Simulation summary

PBEsol gives the band of the rock of CH3 bonded to Si (mixed with the antisymmetric Si-C stretch of CH3 bonded to Si; the 2nd highest in wavenumber of 3 such; 2 modes per cell) at the reacting site after the step O-H* + SiMe3(NMe2) → O-SiMe3* + HNMe2 on 4H-SiC(0001), with one OH on each top Si atom (1.0 nm² cell) (remark: not checked against measurements; an idealized termination; the product may have lower forms; rough, from few k-points) an infrared intensity (per cell, summed over both in-plane directions) of 97 km/mol.

r²SCAN+rVV10//rev-vdW-DF2 gives the surface reaction SiHCl3* → SiHCl2* + Cl* on silicon-terminated NbSi2(10-12) precovered with 3.9 N(CH3)2/nm² (1.53 nm² cell) (remark: the same calculation in rev-vdW-DF2 missed its lab check on clean surfaces' barriers; the barrier may be too low, as DFT didn't follow the whole path) an activation barrier from the adsorbed reactant of 1.51 eV and an energy of the transition state relative to the gas-phase reactant of 1.09 eV.

r²SCAN+rVV10 predicts that the band of the Ru-C stretch of C bonded to O and Ru (one mode per cell) at the reacting site after the step Ni(CO)4 → Ni(CO)3* + CO* on bare ruthenium (0001) substrate (1.0 nm² cell) (remark: the product may have lower forms) has a mean length of the stretching bonds of 1.885 Å and a Cartesian force constant between the bond's two atoms (along the bond) of 11.1 eV/Å².

r2SCAN gives an O atom (bonded to 1 In and 2 Ga; to 1 In and 3 Ga without the defect; 3.13 Å from the defect) at an O vacancy (charge 0; the missing O was bonded to 3 Ga; nearest metals Ga at 1.5 Å, Ga at 2.0 Å, Ga at 2.1 Å, In at 3.5 Å and Ga at 3.7 Å) in amorphous indium gallium oxide with an atomic In:Ga ratio of 1:5 (remark: not checked against measurements; a learned potential made the glass; with the core hole its sign may differ) an initial-state O 1s binding-energy shift (relative to its element's mean in the defect-free film) of 0.64 eV and an initial-state O 1s binding-energy shift (relative to the same atom without the defect) of -0.46 eV.

LAK on r²SCAN geometries gives an O atom (bonded to 2 In and 1 Ga; 2.66 Å from the defect) at an O vacancy holding one H (charge -1; as H on metal; the missing O was bonded to 1 In, 2 Ga and 1 Zn; nearest metals Ga at 1.8 Å, In at 1.9 Å, Ga at 2.3 Å, Zn at 2.3 Å and Ga at 3.5 Å) in amorphous InGaZnO_x (In/Ga/Zn molar ratio 3/2/1) (remark: such values missed their lab check; a learned potential made the glass; metals trap two of the electrons, and in HSE06 such forms are almost never as stable as charge +1) a quadrupole coupling C_Q of ¹⁷O of 4.96 MHz.

r²SCAN+rVV10 predicts that zinc blende AlN with Mg on 37.5% of the cation sites and W on 12.5% of the cation sites (stress-free, one quasi-random Al24Mg18W6N48 cell) has a mean Bader charge of Al of 2.48 e, a mean Bader charge of Mg of 1.69 e, a mean Bader charge of W of 2.44 e and a mean Bader charge of N of -2.18 e.

ωB97M-V/C-PCM//B3LYP-D4 gives water-induced Si–C bond rupture facilitated by aqueous NH3 in the organosilicate low-k model compound Si(OSiH3)(OH)2-CH3 (3 further explicit waters, etchant at 1 mol/L, associative path) (remark: this method missed its lab check; the change with temperature is unreliable) a log10 of the Eyring rate per bond in s⁻¹ (80 °C, 1 mol/L of etchant) of -11.9.

r²SCAN on r²SCAN+rVV10 geometries predicts that a C atom (bonded to H, 2 C and Hf; one of 5 alike) of intact adsorbed HfCp(NMe2)3 on hydroxylated (001) face of anatase-phase TiO2 bearing 4.7 terminal OH groups per square nanometer (coverage 0.78 per nm²) (remark: the real surface's full reconstruction is left out; at best metastable, as a reacted form is lower) has a Bader charge of C (ground state) of -0.16 e, a Bader charge of C (with the core hole, counting its charge) of -1.28 e, an adsorbate's gain of Bader electrons with the core hole (which overstates the charge transfer) of 0.10 and a range of the initial-state C 1s shifts over the like atoms (highest less lowest) of 0.17 eV.

HSE06 gives a Si dangling bond (backed by three N) with added SH near the interface of Si3N4 on the polar faces of GaN (5.1 Å into the amorphous Si3N4 from interface 2, the N face, (000-1), of GaN against Si3N4) (remark: one site in one model; shallow levels aren't counted; a lower structure may be missing; the passivant also bonds to other atoms; its rebonding leaves an atom further out short of a bond; its depth differs with its charge) a stable charge with the Fermi level at the VBM of GaN of 2 e and a stable charge with the Fermi level at the CBM of GaN of 0.00 e.

r2SCAN gives Zr at the Rh/SiO2 coincidence phase boundary, (111) plane of Rh against the O-terminated (0001) plane of α-quartz SiO2 (substituting for Rh 1.4 Å from the interface plane, towards the SiO2, one solute atom per 0.81 nm², matched at 13:4 surface cells, rotated by 13.9°, SiO2 strained by -1.5% and -1.5%) (remark: not checked against measurements; an idealized interface, with no sites tried inside the SiO2) a segregation energy from a substitutional site in bulk Rh (negative if bound) of -3.61 eV.

r2SCAN predicts that dissolved Cd in VN (space group P-6m2) (rich limits set by the pure elements or spontaneous vacancies, ignoring other compounds) (remark: not checked against measurements; a structure wasn't relaxed in its final electronic state) has an equilibrium activation energy of diffusion as an interstitial, from its most stable site (V-rich) of 10.32 eV and an equilibrium activation energy of diffusion as an interstitial, from its most stable site (N-rich) of 13.03 eV.

rev-vdW-DF2 gives CCHCHCC at Al-terminated ZrAl3(110) (D0₂₃ phase) (remark: this method missed its lab check) a formation energy (against CH4(g) and H2(g)) of 6.82 eV.

PBEsol on HSE06 geometries gives the K_i defect in α-quartz silica (space group P3_221) (charge 0, spin 1/2, about C1 symmetry, nucleus: O with 2 Si at 1.58 to 1.68 Å, 1.68 Å from the atom with the most spin) (remark: this charge is never the stable one) an isotropic ¹⁷O hyperfine coupling a of -132 MHz, an axial ¹⁷O hyperfine coupling b (A∥ = a + 2b) of -13.3 MHz, a quadrupole coupling eQVzz/h of ¹⁷O of -4.16 MHz and a net spin on the atom (in its Voronoi cell) of 0.103 electrons.

RPBE on r²SCAN geometries gives the Si primary knock-on atom (PKA) in disilicon dinitride oxide (sinoite structure, axes c < b < a, bonded to 3 N and 1 O, 200-atom cell at 0 K, kicked about 3° off the line of one of its bonds, towards that neighbour, 3° from pointing at a bonded neighbour, 97° from the c axis, on a line that passes 0.1 Å from the O atom 1.6 Å ahead, one trajectory after a recoil of 32.6 eV) (remark: not checked against measurements) a potential energy over the perfect crystal's (at the trajectory's highest frame) of 23.55 eV.

r2SCAN gives a nearest-neighbor Si_Zr–Sc_Zr pair in monoclinic zirconia (charge -1) a Bader charge of O (one atom 4.0 Å from the defect's centre) of -1.30 e, a Bader charge of Zr (one atom 4.3 Å from the defect's centre) of 2.65 e, a Bader charge of O (one atom 4.4 Å from the defect's centre) of -1.30 e, a Bader charge of O (one atom 5.2 Å from the defect's centre) of -1.35 e, a Bader charge of Zr (one atom 5.5 Å from the defect's centre) of 2.65 e and a Bader charge of O (one atom 6.2 Å from the defect's centre) of -1.30 e.

LAK on r²SCAN geometries predicts that an O atom (bonded to 4 Zn; 3.05 Å from the defect) at an O vacancy (charge 0; the missing O was bonded to 1 In and 3 Zn; nearest metals Zn at 1.6 Å, Zn at 1.8 Å, Zn at 1.8 Å, In at 2.6 Å and Zn at 3.1 Å) in amorphous In-Zn oxide (In:Zn = 1:3) (remark: such values missed their lab check; a learned potential made the glass) has a quadrupole coupling C_Q of ¹⁷O of -2.10 MHz.

HSE06 on r²SCAN+rVV10 geometries predicts that o-ZrO2 (Pca2_1) anion-doped with Se on 6.25% of the anion sublattice (stress-free, Zr32O60Se4 cell, uniform polarization reversal with oxygen crossing the cation planes, through Pbcm) (remark: not checked against measurements) has a switching barrier of 82.3 meV per formula unit.

PBEsol predicts that w-Zn0.67Mg0.33O with Na at 8.33% of the metal sites and charge-balancing vacancies at 4.17% of the O sites (stress-free, one quasi-random Zn28Mg16Na4O46 cell) (remark: the same calculation in r2SCAN+rVV10 missed its lab check) has an optical permittivity perpendicular to c of 4.00 and an optical permittivity along c of 4.08.

ωB97M-V/SMD//B3LYP-D4 predicts that the third transition state in the aqueous cleavage of the Si-N bond of Si(NH2)(OH)2-NH2 (a cluster model of silicon nitride) by HF with H3PO4 (3 further explicit waters, etchant at 1 mol/L, its parts already together, associative path; at this point: Si-O breaks) has a Si-N Wiberg bond order (bond to the leaving group) of 0.48, an intrinsic atomic orbital charge on the central Si of 1.88 e and an intrinsic atomic orbital charge on the leaving N of -0.77 e.

rev-vdW-DF2 predicts that Mo(N(CH3)2)4 on Mo(321) with 13.2 O atoms per nm² preadsorbed (1.67 nm² cell) (remark: the layer has a lower arrangement that the search missed) has a shortest bond from adsorbate Mo to surface Mo of 2.63 Å, a shortest bond from adsorbate N to surface Mo of 2.15 Å, a longest Mo-N bond length within the adsorbate of 2.21 Å and a longest C-N bond length within the adsorbate of 1.49 Å.

HSE06 on r²SCAN geometries gives an O atom (bonded to 1 In and 3 Ga; to 1 In and 2 Ga without the defect; 3.44 Å from the defect) at interstitial H (charge -1; as a hydroxyl; nearest metals Zn at 2.3 Å, Zn at 2.4 Å, In at 2.6 Å, Ga at 2.6 Å and Ga at 2.7 Å) in amorphous InGaZnO_x (In/Ga/Zn molar ratio 2/3/1) (remark: such values missed their lab check; a learned potential made the glass; metals trap two of the electrons, and in HSE06 such forms are almost never as stable as charge +1; includes a lasting rearrangement of the glass) a quadrupole coupling C_Q of ¹⁷O of -2.18 MHz.

ωB97M-V//ωB97X-D3(BJ) predicts that the gas-phase dissociative ionization e⁻ + Mg(OiPr)2 → Mg(OiPr) + OiPr⁺ (rearranged) + 2 e⁻ (remark: not checked against measurements) has a thermochemical threshold energy at 0 K of 9.69 eV.

r2SCAN predicts that an O atom (bonded to 1 Ga and 2 Zn; 2.43 Å from the defect) at an O vacancy (charge +2; the missing O was bonded to 1 Ga and 2 Zn; nearest metals Zn at 2.1 Å, Zn at 2.1 Å, Ga at 2.5 Å, Zn at 2.9 Å and Zn at 3.3 Å) in amorphous gallium zinc oxide with an atomic Ga:Zn ratio of 1:2 (remark: such values missed their lab check; a learned potential made the glass; includes a lasting rearrangement of the glass) has a quadrupole coupling C_Q of ¹⁷O of 4.75 MHz and a field-gradient asymmetry η of 0.12.

transition-state theory on r²SCAN+rVV10 with PBEsol's prefactor predicts that one Au adatom at the triangular-microfaceted B step of the Pt(111) surface (remark: this method missed its lab check on barriers; the slab's magnetism may be an artefact; only a scale, as the barrier is under 3 kT) has a rate per path of hopping on the terrace (400 °C) of 8.6e+10 s⁻¹.

HSE06 gives a nearest-neighbor Mg_Ga–Cd_Ga pair in hexagonal gallium nitride (charge -1, spin 1/2, about Cs symmetry, nucleus: N with 3 Ga at 1.90 to 1.93 Å and 1 Cd at 2.15 Å, 3.49 Å from the atom with the most spin, mean of 2 alike) a principal ¹⁴N hyperfine value (smallest in size) of -0.47 MHz, a principal ¹⁴N hyperfine value (middle in size) of -0.51 MHz, a principal ¹⁴N hyperfine value (largest in size) of 9.24 MHz and a core-polarization part of the isotropic ¹⁴N hyperfine coupling of -3.24 MHz.

ωB97M-V without VV10//ωB97X-D3(BJ) predicts that gaseous CoCp(CO)(thf) (name: carbonyl(cyclopentadienyl)(tetrahydrofuran)cobalt) (remark: a ground state's spin is unsure) has a dipole moment of 5.53 D.

r2SCAN predicts that an O atom (bonded to 2 In and 2 Zn; 2.84 Å from the defect) at an O vacancy holding two H (charge +2; as one H on metal and a hydroxyl; the missing O was bonded to 2 In and 1 Zn; nearest metals Zn at 1.9 Å, In at 2.0 Å, In at 2.0 Å, In at 3.2 Å and Zn at 3.9 Å) in amorphous In-Zn oxide (In:Zn = 1:2) (remark: such values missed their lab check; a learned potential made the glass) has a quadrupole coupling C_Q of ¹⁷O of -3.56 MHz and a field-gradient asymmetry η of 0.71.

r²SCAN+rVV10 predicts that a stepped W(110) surface with a single Zr adatom at a close-packed step (remark: the slab's magnetism may be an artefact) has an energy at the step's foot relative to the terrace of -0.854 eV.

r²SCAN+rVV10 predicts that a single Cl atom on free-standing single-layer 1H-MoS2 with a monovacancy in the upper S plane (at the transition state for passing through) (remark: bonds of the sheet break open; new bonds form within the sheet; the guest pulls one of the sheet's atoms from its place) has a height above the sheet's mid-plane of 0.26 Å, a Bader charge of Cl of -0.62 e, a magnetic moment in the PAW sphere of Cl of 0.02 μB, a shortest distance from the guest Cl to the sheet's Mo of 2.29 Å, a largest displacement of an atom of the sheet of 2.24 Å and a deformation energy of the sheet of 8.08 eV.

TASK gives a Si vacancy with added H near the interface of nitrided SiO2 on 4H-SiC(11-20) (2.2 Å into the 4H-SiC from interface 1) (remark: one site in one model; the passivant doesn't stay bonded at the defect; the defect moves or rebonds away from this site; includes a wider rearrangement of the stack; its depth differs with its charge; a broken-symmetry spin state; the same calculation in HSE06 missed its lab check) a transition level above valence band of 4H-SiC (+2/0) of 0.29 eV.

r²SCAN+rVV10//rev-vdW-DF2 gives fluorine loss from adsorbed SiFN(CH3)2 (SiFN(CH3)2* → SiN(CH3)2* + F*) on the Ni/Si-terminated NiSi(010) slab with bulk axes b < a < c (remark: the same calculation in rev-vdW-DF2 missed its lab check) an activation barrier from the adsorbed reactant of 1.10 eV.

RPBE//rev-vdW-DF2 predicts that the reaction SiH2Cl2* → SiHCl2* + H* on Si-terminated C54-TiSi2(111) precovered with 3.9 (Cp) per nm² (1.82 nm² cell) (remark: the layer has a lower arrangement that the search missed; the barrier may be too high, as the path starts above the reactants' lowest state; the surface itself rearranges; the layer rearranges into a higher form than its reference, and a lower one may exist; the saddle is mainly another motion than the bond's breaking; the reactant is unbound in this method, so this means little) has an activation barrier from the adsorbed reactant of 1.82 eV.